Calculated properties

We ran rev-vdW-DF2//r2SCAN+rVV10 on the reaction [C4H8O]* + Mo(CO)6 → [C4H8O]Mo(CO)5* + CO at a full inhibitor layer of butanal (bound by butanal → C4H8O*; 0.9 per nm²) on amorphous Si3N4 with 4.3 NH2 and 4.3 NH per nm² (1.16 nm² cell) (remark: not checked against measurements; its edge-sharing tetrahedra may be unusually reactive; one patch of a glass that a learned potential made; the slab has a lower form) and found that its reaction energy before product desorption, relative to the separated reactants is 1.46 eV.

When thermal ALD of Ir on Ir(111) from Ir(C2H4)2Cp, then N2O (doses: 10 Pa for 2 s then 100 Pa for 10 s, with 5 s purges) is calculated with a mean-field microkinetic model on r2SCAN+rVV10//rev-vdW-DF2 (worse than guessing on published processes) (remark: this model missed its lab check; the model has no sink for the precursor's carbon, so any that stays limits growth; no growth of Ir, with solid C favoured; that may be false, as this functional puts deposition too far uphill), the net GPC (Ir, 100 °C) is 0.00 atoms/nm² and the net GPC (Ir, 300 °C) is 0.00 atoms/nm².

When gaseous MoF5(SH) (name: pentafluoro(sulfanyl)molybdenum) is calculated with ωB97X-D3(BJ), the distance from the Mo centre to the nearest ligand F atom is 1.823 angstrom, the maximum centre-to-ligand Mo–F distance is 1.846 angstrom, the R_Mo–S is 2.315 angstrom, the min ∠F-Mo-F is 84 degrees, the ∠(F–Mo–F)_max is 162 degrees and the minimum F-Mo-S angle is 81 degrees.

We ran LDA on a rutile TiO2 supercell (8 formula units) containing 1 oxygen vacancy and 1 Mg substituting for Ti ((110) epilayer commensurately strained on SnO2, most stable atomic arrangement identified, sp. gr. P1) (remark: not checked against measurements; for one orientation of the dopants) and found that its energy cost of straining the stress-free cell is 216.3 meV per formula unit, its average in-plane normal stress (positive in tension) is 13.5 GPa, its strain applied to the film plane via the basal-plane lattice parameter (tension positive) is 3.50 % and its ε_in-plane imposed through lattice constant c (tensile strain positive) is 8.13 %.

We ran r²SCAN on the complex formed by a Mg atom occupying a Zr lattice site and a vacant O site in monoclinic zirconium dioxide (defect charge 0, O site with CN = 3, host d(O–Zr) = 2.05–2.16 Å) and found that its Bader effective charge of an individual O atom at a distance of 3.7 Å from the defect center is -1.37 e, its Bader effective charge of an individual O atom at a distance of 5.2 Å from the defect center is -1.33 e and its Bader effective charge of an individual Zr atom at a distance of 5.7 Å from the defect center is 2.66 e.

When molybdenum (Mo) (Im-3m, No. 229) (sheared along [1-11] on (110), cell otherwise free to relax) is calculated with PBEsol (remark: not checked against measurements), the engineering shear strain at peak shear stress is 19.1 %.

When the breaking of the Sn-O bond in a cluster model of SnO2, Sn(OH)3-OSn(OH)3, on reaction with HF in the aqueous phase (no further explicit waters, etchant at 1 mol/L, a path on which the metal first binds the new group) is calculated with ωB97M-V/C-PCM//B3LYP-D4 (remark: this method missed its lab check; the change with temperature is unreliable; the metal has fewer neighbors than in many solids, so may react far more easily than its film; the metal may hold too few waters; ωB97M-V's barriers on metals are below measured ones; forms with a further bridge, which can be much lower, were left out), the log10 of the Eyring rate constant per bond (s⁻¹) at 80 °C and 1 M etchant is 3.0.

We ran r2SCAN+rVV10 on iPrOH adsorbed on Si(111), with one H on each top Si atom (coverage 0.87 per nm², intact) and found that its E_def,surf is 0.01 eV, its adsorbate contribution to the deformation energy is 0.00 eV, its interaction energy of the deformed adsorbate and surface is -0.27 eV and its nonlocal dispersion contribution to the adsorption energy is -0.20 eV.

When atomic O adsorbed on Si-terminated tetragonal MoSi2(112) is calculated with r2SCAN+rVV10//rev-vdW-DF2 (remark: the same calculation in rev-vdW-DF2 missed its lab check), the formation energy relative to H2O(g) and H2(g) is -0.90 eV.

We ran LAK on r2SCAN geometries on an H atom (neighbours In at 1.81 Å (which has 4 O), In at 2.28 Å (5 O), In at 2.43 Å (5 O); nearest O at 2.48 and 2.73 Å) at an O vacancy holding two H (charge +2; as one H on metal and a hydroxyl; the missing O was bonded to 4 In; nearest metals In at 2.0 Å, In at 2.2 Å, In at 2.3 Å, In at 2.5 Å and Ga at 3.5 Å) in amorphous In-Ga-Zn-O (In:Ga:Zn = 3:1:2) (remark: such values missed their lab check, which had only other elements; a learned potential made the glass; includes a lasting rearrangement of the glass) and found that its ²H C_Q is 0.047 MHz and its asymmetry parameter of the nuclear quadrupole interaction is 0.21.

When a C atom (bonded to 3 H and O) of intact adsorbed SiMe3(OMe) on RuAl(110) (clean surface) (1.00 nm⁻² coverage) is calculated with r2SCAN+rVV10 (remark: at best metastable, as a reacted form is lower), the shortest C–H bond is 1.09 angstrom, the longest C–H bond length is 1.10 angstrom, the C–O bond length is 1.43 angstrom and the z − z(top heavy atom of the adsorbate-free surface) is 3.0 angstrom.

We ran scalar-relativistic MP2 on the argon–barium neutral-atom pair in isolation (head-on approach along the lowest potential curve found, at the stated c.m. energy) (remark: not checked against measurements) and found that its turning-point distance for a collision energy of 1000 eV is 0.601 angstrom and its turning-point distance for a collision energy of 3000 eV is 0.4093 angstrom.

When the complex formed by a Si atom occupying a Hf lattice site and a H interstitial in baddeleyite-type hafnia (charge -1, C1 symmetry, atom: the defect's H, with 1 Si as neighbours) is calculated with r²SCAN, the Einstein wavenumber ν̃_E in the stiffest direction with the remaining atoms held fixed is 2695 cm⁻¹, the Einstein wavenumber along the intermediate principal axis (all other atoms fixed) is 930 cm⁻¹ and the Einstein wavenumber along the softest principal axis (all other atoms fixed) is 889 cm⁻¹.

When an In atom (bonded to 6 O; 3.63 Å from the defect) at an O vacancy holding one H (charge -1; as H on metal; the missing O was bonded to 1 In, 1 Ga and 2 Zn; nearest metals Ga at 1.7 Å, Zn at 1.9 Å, In at 2.4 Å, Zn at 2.5 Å and Ga at 3.5 Å) in a-InGaZnO4 (cooling rate 3 K/ps) is calculated with LAK on r2SCAN geometries (remark: such values missed their lab check, which had only other elements; a learned potential made the glass; it may ionize in a larger cell; metals trap two of the electrons, and in HSE06 such forms are almost never as stable as charge +1), the QCC C_Q for In-115 is -159 MHz.

We ran r2SCAN+rVV10 on a rearranged, otherwise clean β-Ga2O3(010) slab with HCl adsorbed at an areal density of 0.7 nm⁻² (cell area 1.37 nm²) (remark: a rebuilt layer, which a real surface needn't reach; from a provisional projection) and found that its Cl-Ga ICOHP (avg.), added Cl attached to 2 Ga is -4.20 eV and its mean Cl-Ga bond order (ICOBI) for added Cl bonded to 2 Ga is 0.50.

When a substitutional Gd dopant in diamond (carbon) (under the most favourable growth conditions for the dopant, Δμ_Gd = -1.3 eV and Δμ_C = 0.12 eV relative to the elemental phases) is calculated with r2SCAN with HSE06 band edges (remark: not converged with the cell's size; an unsure finite-size correction; the guest's 4f shell is frozen; not checked against measurements), the E_f(q = +2, E_F = E_VBM) is 17.14 eV.

When a Mo atom occupying a C lattice site in 4H-silicon carbide (4H phase, hexagonal carbon site, charge state 0, Mo displaced on relaxation as in a vacancy-interstitial pair, defect density 1e20 cm^-3, at 300 K in the relaxation time approximation) is calculated with HSE06 (partly with r2SCAN force constants) + T-matrix and Boltzmann transport (remark: the same calculation in r2SCAN missed its lab check; from a small supercell, whose images affect the defect strongly), the cut-off frequency below which phonon modes account for 50% of the lattice heat conduction is 2.1 THz and the Λ_ph at 50% cumulative κ_ph is 2000 nm.

When HfO2 (polar orthorhombic Pca2₁) doped with Sr on 6.25% of the cation sublattice and charge-balanced by vacancies on 3.12% of O sites (relaxed lattice parameters and positions (zero stress), one Hf30Sr2O62 SQS, no configurational averaging) is calculated with HSE06, the mean static k value at fixed strain is 21.3, the clamped static relative permittivity along a (long axis) is 19.7, the static relative permittivity ε_r along the b axis at constant strain is 21.6 and the clamped static relative permittivity along the polar axis c is 22.7.

We ran r2SCAN+rVV10//rev-vdW-DF2 on I transfer from Al(CH3CH(CH2)CH3)2I* to the Al/Sc-terminated Al3Sc(111) surface to give Al(CH3CH(CH2)CH3)2* and I* (remark: the same calculation in rev-vdW-DF2 missed its lab check) and found that its transition-state energy relative to the gas-phase reactant is -2.07 eV.

We ran r²SCAN on an O atom (bonded to 1 In and 3 Zn; 3.87 Å from the defect) at an O vacancy holding one H (charge +1; as H on metal; the missing O was bonded to 1 In, 1 Ga and 1 Zn; nearest metals Ga at 1.8 Å, In at 2.1 Å, Zn at 2.4 Å, In at 3.2 Å and Zn at 3.3 Å) in amorphous In-Ga-Zn-O (In:Ga:Zn = 4:2:3) (remark: such values missed their lab check; a learned potential made the glass; the sign means little, as η is near 1) and found that its ¹⁷O quadrupolar coupling constant C_Q is -1.64 MHz and its asymmetry parameter of the nuclear quadrupole interaction is 0.97.

We ran PBEsol on HSE06 geometries on the model's 5 O atoms bonded to one Hf, one Si and one Zr in the amorphous SiO2 in a stack of amorphous Hf0.5Zr0.5O2 on amorphous SiO2 (remark: atoms' shifts narrowly missed their lab check; one small model of the interface; includes this model's interface dipole) and found that its mean O 1s chemical shift (initial state) from the average binding energy in the bulk-like region of the amorphous Hf0.5Zr0.5O2 is 0.22 eV, its lowest initial-state contribution to the oxygen 1s chemical shift from the mean peak position inside the amorphous Hf0.5Zr0.5O2 is 0.08 eV and its upper end of the range of initial-state O 1s binding-energy shifts from the average line inside the a-Hf0.5Zr0.5O2 is 0.38 eV.

When an F atom (bonded to Hf; one of 4 alike) of intact adsorbed HfF4 on am-SiO2 with a surface OH concentration of 4.1 per nm² (0.69 nm⁻² coverage) is calculated with r2SCAN ΔSCF on r2SCAN+rVV10 geometries (remark: not checked against measurements; one small patch, and a learned potential made the glass; the surface is metastable, as it has a lower form), the F 1s BE shift (reference: F attached to Hf in HfF4 vapor) is -2.02 eV, the initial-state F 1s chemical shift referenced to Hf-bonded F in the free HfF4 molecule is -1.28 eV and the F 1s BE shift due to final-state effects, referenced to F bound to Hf in HfF4 vapor is -0.74 eV.

When Ca-Ti co-doped wurtzite AlN with 12.5% Ca and 12.5% Ti on the cation sites (relaxed lattice parameters and positions (zero stress), one Al36Ca6Ti6N48 SQS, no configurational averaging) is calculated with r2SCAN+rVV10, the longitudinal sound velocity v_33^D is 9.41 km/s.

When gaseous Rh(OAc)3 is calculated with PBE0-D3(BJ), the Rh-L bond length (L bound through O) is 2.041 angstrom, the IAO charge on the central Rh is 1.17 e and the q(Rh) of the central atom from Bader analysis is 1.41 e.

When W_2 on F-terminated TiN(111), F filling every site of the next N layer (unreacted with the surface) is calculated with PBEsol (remark: the same calculation in r2SCAN+rVV10 missed its lab check; rests on an intact structure that is metastable against reacting with the surface; an idealized termination; the flat form isn't level), the energy of the heaped or upright form less the flat-lying form is -0.01 eV.

When Si–Ge bond cleavage in Si(GeH3)2F-GeH3 (a cluster model of SiGe) by OH⁻ in aqueous solution (microsolvated by 3 extra waters, 1 mol/L etchant, associative route) is calculated with B3LYP-D4/C-PCM (remark: this method missed its lab check; ωB97M-V's barriers for Ge and SiGe are far above those from measured etch rates), the increase in Gibbs energy at 25 °C across the pair of points setting the barrier in ωB97M-V is 40.0 kJ/mol.

When an O atom (bonded to 1 In and 3 Zn at 1.93 to 2.21 Å) in amorphous In-Ga-Zn oxide (In:Ga:Zn = 1:3:6) (defect-free, quenched sample 3) is calculated with LAK on r2SCAN geometries (remark: such values missed their lab check; a learned potential made the glass), the ¹⁷O quadrupolar coupling constant C_Q is 2.23 MHz.

When the first intermediate in the aqueous cleavage of the Si-O bond of Si(OH)F2-OSiH3 (a cluster model of SiO2) by water (helped by H2PO4⁻) (3 further explicit waters, etchant at 1 mol/L, associative path; at this point: adduct) is calculated with B3LYP-D4/C-PCM, the silicon–oxygen separation along the bond to the leaving group is 1.646 angstrom.

We ran PBEsol on a B interstitial in α-cobalt (in the most stable geometry along its diffusion pathway) and found that its site-projected magnetic moment at the solute, μ_solute is 0.0 Bohr magnetons and its ΔM_tot (defective minus pristine cell) is -2.3 Bohr magnetons.

We ran a mean-field microkinetic model on r2SCAN+rVV10//rev-vdW-DF2 (worse than guessing on published processes) on thermal ALD of CuAl2 on Al-terminated θ-CuAl2(001) from [CuI]3, then AlH3(N(CH3)3) (doses: 10 Pa for 2 s then 100 Pa for 10 s, with 5 s purges) (remark: this model missed its lab check; growth from the precursor alone may be false; saturation is unsure, as dense layers rebuild the surface; unlimited, CVD-like growth from an endless supply of gas, off the film's composition; the amount may depend on the film's assumed reach; the co-reactant alone keeps depositing its own metal) and found that its net GPC (Al, 100 °C) is 1400 atoms/nm², its net GPC (Cu, 100 °C) is 34 atoms/nm², its net GPC (Al, 200 °C) is 480000 atoms/nm², its net GPC (Cu, 200 °C) is 67 atoms/nm², its net GPC (Al, 300 °C) is 1.2e+07 atoms/nm² and its net GPC (Cu, 300 °C) is 72 atoms/nm².

When the etch step (*Ge)(*GeH)(*Si)Si(OH) + HBr(g) → (*Ge)(*GeH)SiBr(OH) + *SiH (HBr breaking the Si-Si back bond) on Si0.5Ge0.5(100), with OH on each dimer's Si and H on its Ge, on alternate sides of the row (at the Si that starts bonded to O at 1.66, Si at 2.36, Ge at 2.40 and Ge at 2.47 Å, whose 2.36 Å bond breaks, 1.22 nm² cell) is calculated with rev-vdW-DF2//r2SCAN+rVV10 (remark: not checked against measurements; one random arrangement of the alloy), the initial-state adsorption energy E_ad (negative for binding) is -0.45 eV.

We ran HSE06 ΔSCF on r2SCAN+rVV10 geometries on a Cl atom (in Cl3Si; bonded to Si, and to Al of the surface) of reacted SiCl4 (split into Cl3Si (on Al and O) and Cl (on Al)) on bare α-Al2O3(0001) (coverage 0.73 per nm²) (remark: its lab check passed, but had no case like this; other products may be lower) and found that its chlorine 2p3/2 ionisation energy referred to the adsorbate-free surface's vacuum level after calibration against a single measured line is 205.85 eV.